Calculated properties

PET-OMat-S (machine-learned potential) predicts that ordered Mg0.5Zn0.5MoN2 [P-3m1] (under uniaxial strain of -2.4% in the [0001] direction) has a volume of 9.9 Å³ per atom.
r2SCAN predicts that ordered Rb0.5K0.5CO [Cmcm] (under uniaxial strain of -1.5% in the [010] direction) has an energy relative to the unstrained cell of 1.346 meV/atom and a uniaxial stress, positive in tension of -1.483 GPa.
optB86b-vdW predicts that Pd2MnGa [Fm-3m] has a density of states within about 0.2 eV of the Fermi level of 0.497 states/eV per atom, a mean Fermi velocity of 6.329 10⁵ m/s, a spin polarisation near the Fermi level of -21.44 % and a largest spin moment on one atom of 3.743 μB.
r2SCAN gives Pb2CdHgSe4 [I-42m] a hole mass (harmonic mean over directions) of 0.740 m_e.
LDA (VWN) gives cesium sodium silver fluoride (Cs2NaAgF6) [Fm-3m] (remark: doubtful: the average over energy may be far from the value at the Fermi level itself, and can even change the other way) a density of states within about 0.2 eV of the Fermi level of 0.927 states/eV per atom.
r2SCAN predicts that CaAu4Hg2 [I4/mmm] has a density of states within about 0.2 eV of the Fermi level of 0.254 states/eV per atom.
LDA predicts that β-TiIr [Pm-3m] has a density of states within about 0.2 eV of the Fermi level of 1.540 states/eV per atom and a mean Fermi velocity of 3.463 10⁵ m/s.
TASK gives ordered Si0.5Sn0.5 [P6_3mc] an onset of strong absorption (10 per μm) of 2.341 eV, a reflectance at 589 nm of 36.95 %, a refractive index at 589 nm of 4.090, an extinction coefficient at 589 nm of 0.204, a refractive index at 193 nm of 0.971 and an extinction coefficient at 193 nm of 2.567.